Simulation summary

Calculations on the (100) surface of YbNi2Ge2 in I4/mmm (6.0 Å film) with PBEsol (remark: doubtful) yield a density of states within about 0.2 eV of the Fermi level of 1.407 states/eV per atom. Calculations on a thin (001)-oriented layer of Ni3Bi2Te2 (about 12 Å thick, orientation given in the ordered crystal's axes, with phosphorus in place of the outermost bismuth) with PBEsol yield a work function of 4.72 eV. Calculations on a (100) film of Mn2AlSi (about 8 Å thick (on the ordered crystal's own axes), with In for the outermost Al) with PBEsol yield a mean distance to the nearest neighbour of 2.488 Å, a height between the outermost atoms of 6.966 Å and a distance from a replaced site to the nearest atom of the rest of the film of 2.707 Å. Calculations on the (110) surface of monoclinic Mn2Fe3Co2 in #12 (film thickness 3.8 Å) with PBEsol+DMFT yield a largest lasting moment of a d shell in the paramagnet of 3.724 μB and a largest instantaneous moment of a d shell of 3.839 μB. Calculations on a neutral Sb vacancy (4-fold site) in RbMg4Sb3 in R-3m (32-atom cell) with PBEsol yield a computed widest gap near the Fermi level of 0.694 eV and a computed gap between filled and empty levels of 0.000 eV. With PBEsol, we obtain for the (11-20) surface of TiCuAl2 in R-3m (5.6 Å film) a density of states within about 0.2 eV of the Fermi level of 0.787 states/eV per atom. With BEEF-vdW, we obtain for the (100) surface of tetragonal LaTeSe2O in #129 (film thickness 6.2 Å) (remark: doubtful: it includes the strain energy of another functional's geometry) a surface energy of 0.57 J/m2. Calculations on trigonal In4Ga4S3Se5 in #156 with HISS yield a computed widest gap near the Fermi level of 1.380 eV and a computed gap between filled and empty levels of 1.380 eV. Calculations on Nb9SeS8 in R3m (far pair) with PET-OMAD-S (machine-learned potential) yield an interaction energy of the pair (negative for attraction) of -0.059 eV. With HSE06+D3(BJ), we obtain for monoclinic Hg15BiO16 in #8 a computed widest gap near the Fermi level of 1.132 eV and a computed gap between filled and empty levels of 0.000 eV. With PBEsol, we obtain for a thin (001)-oriented layer of La3Pt3P2 (about 8 Å thick, orientation given in the ordered crystal's axes, with palladium in place of the outermost platinum) a density of states within about 0.2 eV of the Fermi level of 0.544 states/eV per atom. Calculations on V_Pd^× in orthorhombic PdAu3 in #25 (32-site supercell, μ_Au at the Au-rich limit) with HSE06 (remark: doubtful: it includes the strain energy of another functional's geometry) yield a formation energy of 0.74 eV.